First-principles data

We ran SevenNet-l3i5 (machine-learned potential) on a freestanding sheet of Ge₄SSe₂Te and found that its enthalpy of formation is -0.15 eV per atom.
When Y2ScInN4 in R3m is calculated with PET-MAD-S 1.6 (machine-learned potential), the enthalpy of formation is -1.52 eV per atom.
When Li3PS2Se2 in P-421m is calculated with r2SCAN (remark: doubtful: it includes the strain energy of another functional's geometry), the enthalpy of formation is -0.99 eV per atom.
When RuPd2NiSi8 in Cm is calculated with WC (remark: doubtful: it includes the strain energy of another functional's geometry), the enthalpy of formation is -0.34 eV per atom.
When a freestanding sheet of BiSbTeSe₂ is calculated with revPBE+D3(BJ) (remark: doubtful: it includes the strain energy of another functional's geometry), the enthalpy of formation is -0.14 eV per atom.
We ran PET-OMAD-S (machine-learned potential) on MgIn₂TiN₄ in #187 and found that its enthalpy of formation is -0.49 eV per atom.
We ran LDA on In₄P₂AsSb in #25 and found that its enthalpy of formation is -0.16 eV per atom.
When HfTaC₂ in #166 is calculated with r2SCAN (remark: doubtful: it includes the strain energy of another functional's geometry), the enthalpy of formation is -0.98 eV per atom.